Within GGA-PBE, MgCuO2 (Pmn2_1) is found to have a mass density of 4.147 g/cm3, an average distance from each atom to its closest neighbor of 1.965 angstrom, an a-axis lattice constant of 3.308 angstrom, a cell parameter along the b axis of 5.530 angstrom, a c of 5.247 angstrom and an average distance from the Cu site to its 4 nearest neighbors of 1.980 angstrom.
Sr2PbNbO6 (Fm-3m) was studied in r²SCAN, where its mass density equals 6.303 g/cm3, its average distance from each atom to its closest neighbor equals 2.202 angstrom, its a-axis lattice constant equals 8.444 angstrom and its average distance from the Nb site to its 6 nearest neighbors equals 1.970 angstrom.
Within r²SCAN, AgCu2Al6 (P2/m) is found to have a mass density of 4.285 g/cm3, an average distance from each atom to its closest neighbor of 2.527 angstrom, an a-axis lattice constant of 5.130 angstrom, a cell parameter along the b axis of 4.328 angstrom, a c of 6.965 angstrom and a β (conventional cell) of 96.10 °.
Within GGA-PBEsol, ordered Sn0.5Ge0.5 (P6_3mc) is found to have a mass density of 5.576 g/cm3, an average distance from each atom to its closest neighbor of 2.642 angstrom, an a-axis lattice constant of 4.309 angstrom, a c of 7.088 angstrom and a minimum pair distance r_min around Sn sites of 2.642 angstrom.
α-GdC2 was studied in GGA-PBEsol (remark: not the ground state), where its mass density equals 7.189 g/cm3, its average distance from each atom to its closest neighbor equals 1.687 angstrom, its a-axis lattice constant equals 3.670 angstrom, its c equals 6.219 angstrom and its average distance from the Gd site to its 10 nearest neighbors equals 2.632 angstrom. As measured, it has a density of 6.939 g/cm³ (X-ray) and a = 3.718, c = 6.275 Å (α, tetragonal CaC2 type).
Within GGA-PBE, MgCdGe2O6 (R3) is found to have a mass density of 5.739 g/cm3, an average distance from each atom to its closest neighbor of 1.953 angstrom, an a-axis lattice constant of 5.117 angstrom, a c of 14.47 angstrom and an average distance from the Ge site to its 6 nearest neighbors of 1.941 angstrom.
Within GGA-PBEsol, CuTa (Pm-3m) is found to have a mass density of 13.87 g/cm3, an average distance from each atom to its closest neighbor of 2.669 angstrom, an a-axis lattice constant of 3.082 angstrom and an average distance from the Ta site to its 8 nearest neighbors of 2.669 angstrom.
Within PBE+D3(BJ), CdSnO2 (P4mm) is found to have a mass density of 6.415 g/cm3, an average distance from each atom to its closest neighbor of 2.221 angstrom, an a-axis lattice constant of 3.968 angstrom, a c of 4.326 angstrom and an average distance from the Cd site to its 4 nearest neighbors of 2.243 angstrom.
NaMgF3 (Cmcm) (started as Cmcm) was studied in r²SCAN, where its mass density equals 3.177 g/cm3, its average distance from each atom to its closest neighbor equals 2.043 angstrom, its a-axis lattice constant equals 2.987 angstrom, its cell parameter along the b axis equals 9.966 angstrom, its c equals 7.326 angstrom and its minimum pair distance r_min around Mg sites equals 1.966 angstrom. As measured, NaMgF3 (neighborite, Pnma) has a density of 3.03 g/cm³ (measured specific gravity).
SiMoN2 (P4/mmm) was studied in r²SCAN, where its mass density equals 6.375 g/cm3, its average distance from each atom to its closest neighbor equals 2.136 angstrom, its a-axis lattice constant equals 3.020 angstrom, its c equals 4.341 angstrom and its average distance from the Si site to its 6 nearest neighbors equals 2.147 angstrom.
Within GGA-PBEsol, SrTiO3 (Amm2) is found to have a mass density of 5.137 g/cm3, an average distance from each atom to its closest neighbor of 2.077 angstrom, an a-axis lattice constant of 3.897 angstrom, a cell parameter along the b axis of 5.516 angstrom, a c of 5.518 angstrom and a minimum pair distance r_min around Ti sites of 1.910 angstrom. When SrTiO3 (cubic, Pm-3m) is measured, the density is 5.11 g/cm³.
SnSrTi2O6 (Fm-3m) was studied in LDA, where its mass density equals 5.719 g/cm3, its average distance from each atom to its closest neighbor equals 2.093 angstrom, its a-axis lattice constant equals 7.732 angstrom and its average distance from the Sn site to its 12 nearest neighbors equals 2.734 angstrom.
GeScSbS4 (R3m) was studied in rVV10, where its mass density equals 3.788 g/cm3, its average distance from each atom to its closest neighbor equals 2.594 angstrom, its a-axis lattice constant equals 3.808 angstrom, its c equals 38.49 angstrom and its average distance from the Sc site to its 6 nearest neighbors equals 2.624 angstrom.
Within GGA-PBE, SrHfP6 (Cm) is found to have a mass density of 4.645 g/cm3, an average distance from each atom to its closest neighbor of 2.353 angstrom, an a-axis lattice constant of 9.147 angstrom, a cell parameter along the b axis of 7.574 angstrom, a c of 4.950 angstrom and a β (conventional cell) of 109.6 °.
Within GGA-PBEsol, Zr2CN (Fd-3m) is found to have a mass density of 7.051 g/cm3, an average distance from each atom to its closest neighbor of 2.304 angstrom and an a-axis lattice constant of 9.227 angstrom.
Within GGA-PBE, ZrSi (Cmmm) is found to have a mass density of 5.430 g/cm3, an average distance from each atom to its closest neighbor of 2.742 angstrom, an a-axis lattice constant of 3.927 angstrom, a cell parameter along the b axis of 4.855 angstrom, a c of 3.827 angstrom and an average distance from the Zr site to its 12 nearest neighbors of 2.985 angstrom. Experiment gives ZrSi (phase not stated) a density of 5.56 g/cm³ (X-ray).